Computed values

Within optB88-vdW//r2SCAN+rVV10, the reaction Ru(C6H6)(chd) → Ru(chd)* + C6H6* (Ru(C6H6)(chd) = (benzene)(1,3-cyclohexadiene)ruthenium) at a full inhibitor layer of acetic acid (bound by AcOH → C2H3O2* + ½ H2; 7.6 per nm²), less one molecule per cell, on pristine Ru(0001) (lateral cell area: 1.57 nm²) (remark: not checked against measurements; a structure isn't fully relaxed; a surface atom is drawn up, over an unknown barrier; from a constrained structure, not a true saddle; its electronic state is in doubt) is found to have a transition-state level, with the zero of energy at the separated reactants of 6.04 eV, a transition-state energy relative to the adsorbed state of 6.71 eV and a change in transition-state energy due to the inhibitor (inhibited − uninhibited, most favorable site on each) of 8.43 eV.

Within r2SCAN+rVV10, the reaction O-H* + InMe3 → O-InMe2* + CH4 (InMe3 = trimethylindium) on a-Al2O3 with a surface OH coverage of 7.2 per nm² (lateral cell area: 1.11 nm²) (remark: this method missed its lab check on barriers; one patch of a glass that a learned potential made; the slab has a lower form) is found to have a transition-state level, with the zero of energy at the separated reactants of -0.94 eV.

The reaction [C2H3O2]* + Hf(MeCp)2Me(OMe) → Me* + [C2H3O2]Hf(MeCp)2(OMe) (Hf(MeCp)2Me(OMe) = methoxo(methyl)bis(methylcyclopentadienyl)hafnium) at a full inhibitor layer of acetic acid (bound by AcOH + OH* → C2H3O2* + H2O; 3.4 per nm²) on a-SiO2 with a surface OH coverage of 4.1 per nm² (lateral cell area: 1.45 nm²) was studied in HSE06-D3(BJ)//r2SCAN+rVV10 (remark: not checked against measurements; an unconfirmed saddle; one patch of a glass that a learned potential made; the slab has a lower form), where its transition-state level, with the zero of energy at the separated reactants equals 1.10 eV and its transition-state energy relative to the adsorbed state equals 2.01 eV.

The reaction HfCp(NMe2)3 → C11H22HfN3* + H* (by C-H scission; HfCp(NMe2)3 = (cyclopentadienyl)tris(dimethylamido)hafnium) at a full inhibitor layer of 1,2,4-triazole (bound by triazole → C2H2N3* + ½ H2; 5.4 per nm²), less one molecule per cell, on pristine Cu(111) (lateral cell area: 1.48 nm²) was studied in r2SCAN+rVV10 (remark: not checked against measurements; the inhibitors move aside, over an unknown barrier), where its transition-state level, with the zero of energy at the separated reactants equals -0.75 eV, its transition-state energy relative to the adsorbed state equals 0.50 eV, its change in transition-state energy due to the inhibitor (inhibited − uninhibited, most favorable site on each) equals -0.11 eV and its reaction energy to the adsorbed products, relative to the separated reactants equals -1.47 eV.

The reaction Hf(NMe2)4 → C8H23HfN4* + H* (by C-H scission, with the H going to the surface's O; Hf(NMe2)4 = tetrakis(dimethylamido)hafnium) on Mo(110) + (2×1)-O(3-fold hollow) at θ = 1/2 (lateral cell area: 1.12 nm²) was studied in RPBE//r2SCAN+rVV10 (remark: r2SCAN+rVV10 missed its lab check on barriers; crowded by its periodic images; other bonds change too), where its transition-state level, with the zero of energy at the separated reactants equals 2.01 eV.

The reaction O-H* + Hf(MeCp)2Me(OMe) → O-Hf(MeCp)2(OMe)* + CH4 (Hf(MeCp)2Me(OMe) = methoxo(methyl)bis(methylcyclopentadienyl)hafnium) at a full inhibitor layer of bis(dimethylamino)dimethylsilane (bound by SiMe2(NMe2)2 + H* → SiC4H12N* + C2H7N; 1.7 per nm²) on a-HfO2 with a surface OH coverage of 6.7 per nm² (lateral cell area: 1.19 nm²) was studied in ωB97M-V//r2SCAN+rVV10 (remark: not checked against measurements; a surface atom is drawn up, over an unknown barrier; an unconfirmed saddle; one patch of a glass that a learned potential made), where its transition-state level, with the zero of energy at the separated reactants equals 1.40 eV, its transition-state energy relative to the adsorbed state equals 2.25 eV and its change in transition-state energy due to the inhibitor (inhibited − uninhibited, most favorable site on each) equals 1.89 eV.

Within ωB97M-V//r2SCAN+rVV10, the reaction O-[C3H9Si]* + Hf(NMe2)4 → O-Hf(NMe2)3* + [C3H9Si]NMe2 (Hf(NMe2)4 = tetrakis(dimethylamido)hafnium) at a full inhibitor layer of (dimethylamino)trimethylsilane (bound by SiMe3(NMe2) + H* → SiC3H9* + C2H7N; 2.0 per nm²), less one molecule per cell, on β-Si3N4(0001) surface terminated with 6.0 OH nm⁻² and 6.0 NH nm⁻² (lateral cell area: 1.50 nm²) (remark: not checked against measurements; an unconfirmed saddle; the slab has a lower form) is found to have a transition-state level, with the zero of energy at the separated reactants of 1.10 eV and a transition-state energy relative to the adsorbed state of 2.51 eV.

The reaction Ru(dmbd)(CO)3 → Ru(CO)3* + dmbd* (Ru(dmbd)(CO)3 = tricarbonyl(2,3-dimethylbutadiene)ruthenium) at a full inhibitor layer of acetylacetone (enol) (bound by Hacac → C5H7O2* + ½ H2; 3.4 per nm²), less one molecule per cell, on bare TiN(100) (1.78 nm² cell) was studied in r2SCAN+rVV10 (remark: not checked against measurements; from a constrained structure, not a true saddle), where its transition-state level, with the zero of energy at the separated reactants equals 2.06 eV and its change in transition-state energy due to the inhibitor (inhibited − uninhibited, most favorable site on each) equals 3.12 eV.

The reaction O-H* + Ru(EtCp)2 → O-Ru(EtCp)* + EtCpH (Ru(EtCp)2 = bis(ethylcyclopentadienyl)ruthenium) at a full inhibitor layer of butanethiol (bound by BuSH + OH* → C4H9S* + H2O; 3.0 per nm²) on m-ZrO2(-111) hydroxylated with 4.5 bridging OH nm⁻² (lateral cell area: 1.33 nm²) was studied in optB88-vdW//r2SCAN+rVV10 (remark: not checked against measurements; from a constrained structure, not a true saddle), where its transition-state level, with the zero of energy at the separated reactants equals 2.45 eV, its transition-state energy relative to the adsorbed state equals 3.56 eV and its change in transition-state energy due to the inhibitor (inhibited − uninhibited, most favorable site on each) equals 1.92 eV.

Within optB88-vdW//r2SCAN+rVV10, the reaction HfCp2Me2 → Hf(C5H5)2Me* + Me* (HfCp2Me2 = bis(cyclopentadienyl)dimethylhafnium) at a full inhibitor layer of acetic acid (bound by AcOH → C2H3O2* + ½ H2; 7.4 per nm²), less one molecule per cell, on pristine W(110) (lateral cell area: 1.48 nm²) (remark: not checked against measurements; from a constrained structure, not a true saddle; the inhibitors move aside, over an unknown barrier) is found to have a transition-state level, with the zero of energy at the separated reactants of 5.05 eV, a transition-state energy relative to the adsorbed state of 5.66 eV and a change in transition-state energy due to the inhibitor (inhibited − uninhibited, most favorable site on each) of 6.61 eV.

Within r2SCAN on r2SCAN+rVV10 geometries, the reaction Si-H + HF → Si-F + H2 of one molecule with one Si-H bond in amorphous Si46N32C26H28 (SiCN:H, [H] = 21 at.%) (average of 3 typical bonds) (remark: barely checked against measurements; the glass is a bond-switching model; this glass's gap and easiest reactions may be those of defects; probably about 0.2 eV too low, to judge by coupled cluster on molecules) is found to have a relative TS energy ΔETS (w.r.t. the gas-phase reactant and guest-free glass) of 1.20 eV and a reaction barrier measured from the molecule's most stable state beside the bond of 1.75 eV.

The reaction Si-C + HF → Si-F + H-C of one molecule with one Si-C bond in a-SiC:H with 42 at.% H (modeled as Si40C44H60) (average of 3 typical bonds) was studied in r2SCAN on r2SCAN+rVV10 geometries (remark: barely checked against measurements; the glass is a bond-switching model; probably about 0.2 eV too low, to judge by coupled cluster on molecules; at some sites a higher saddle may lie on the way), where its relative TS energy ΔETS (w.r.t. the gas-phase reactant and guest-free glass) equals 2.07 eV and its reaction barrier measured from the molecule's most stable state beside the bond equals 1.94 eV.